| formula | symmetry | functional | remark | result | experiment |
|---|---|---|---|---|---|
| Ag3GeO4 | No. 218 | DFT-r2SCAN | - | minimum germanium–oxygen bond distance d_min 1.77 Å; minimum silver–oxygen bond distance d_min 2.29 Å | - |
| Pd3PtSn | No. 62 | DFT-r2SCAN | - | bare conduction-electron plasma energy E_p 3.34 eV; minimum unscreened ħω_p over polarizations 2.95 eV; negative of the ratio of the real to the imaginary part of the permittivity at 633 nm 0.40; fraction of incident sunlight absorbed by an opaque specimen 35 %; light transmittance τ_v of a 10 nm layer 21 %; energy width ΔE of the hyperbolic window 0.00 eV | - |
| Mg6PdIn | No. 123 | DFT-r2SCAN | - | volume 20 A^3/atom | - |
| Dy6FeTe2 | No. 189 | r2SCAN+rVV10 | - | ρλ along the worst axis 68.7 ×10⁻¹⁶ Ω m²; degree of spin polarization of the current -30 % | - |
| FeCo4Pt3 | No. 71 | DFT-r2SCAN | - | average Bader charge of Fe 0.86 e; average Bader charge of Co 0.35 e; average Bader charge of Pt -0.76 e | - |
| BaIn3 | No. 194 | DFT-r2SCAN | metallic, and in good metals electrons carry most of the heat | bulk-to-shear modulus ratio 2.98; P-wave velocity V_P 2.65 km s⁻¹; speed of sound (transverse waves) 1.28 km s⁻¹; mean sound velocity v_m 1.43 km s⁻¹; Debye temperature T_D 134 K; glass limit of κ_lat 0.29 W/(m K) | - |
| CuFeCl4 | No. 112 | r2SCAN+U+rVV10 | - | in-plane (ab) electron effective mass 19 m₀; c-axis electron effective mass 6.2 m₀ | - |
| VNiRhZn | P4mm | DFT-r2SCAN | - | E_f -0.3 eV atom⁻¹ | - |
| TlAgCuBr3 | No. 11 | r2SCAN+rVV10 | - | distance to the convex hull 29 meV atom⁻¹; atomization energy per atom 2.91 eV atom⁻¹; ρ_calc 6.34 g/cc; E_form (SOC) -0.528 eV atom⁻¹ | - |
| Au3In2Si | No. 63 | DFT-r2SCAN | - | number of electrons in occupied 3p states per Si atom 2.9; silicon 3p band centre (filled states only, Fermi level at zero) -3.94 eV | - |
| Ho2S3 | No. 62 | DFT-r2SCAN | - | rigidity modulus 47.2 GPa; Young's modulus 120 GPa; Poisson's ratio σ 0.27; ρ_calc 6.69 g/cc; bulk modulus under hydrostatic loading 86.3 GPa; universal elastic anisotropy (A_U) 0.28 | Ho2S3 (monoclinic, P21/m): density = 5.92 g/cm³ |
| La2CoGa | P21/m | DFT-r2SCAN | - | Néel temperature T_N 288 K; Weiss temperature θ_W 181 K; maximum magnon propagation speed 38 km s⁻¹ | - |
| Na3BP2 | No. 14 | DFT-r2SCAN | - | bulk modulus K 26 GPa | - |
| Rh2Ir2Pt | No. 164 | DFT-r2SCAN | - | orbital-resolved DOS at E_F for Rh 4d (eV⁻¹ per Rh atom) 1.78; orbital-resolved DOS at E_F for Ir 5d (eV⁻¹ per Ir atom) 1.22; orbital-resolved DOS at E_F for Pt 5d (eV⁻¹ per Pt atom) 1.21 | - |
| Pd4Au7 | No. 2 | DFT-r2SCAN | - | DOS at the Fermi level 0.29 per eV per atom | - |
| Sr3ThTe7 | Imm2 | r2SCAN+rVV10 | - | number of electrons in occupied 6d states per Th atom 2.5; number of electrons in occupied 5f states per Th atom 0.6; thorium 5f band centre (filled states only, Fermi level at zero) -1.18 eV; number of electrons in occupied 5s states per Te atom 1.8; tellurium 5s band centre (filled states only, Fermi level at zero) -10.36 eV; number of electrons in occupied 5p states per Te atom 4.7 | - |